DFT results

Crystal  Space group  Functional  Width of hyperbolic range [eV]  Mean interband ε2 from 800 to 2500 nm
Mg2Cu4Al3  Cmce  DFT-r2SCAN  0.00  47
YCu8Ga4  I4/mmm  DFT-r2SCAN  0.00  50
hexagonal calcium palladium silicide Ca6Pd2Si  No. 189  DFT-r2SCAN  0.00  20
orthorhombic Y4Ni3Cu intermetallic  No. 25  DFT-r2SCAN  0.00  36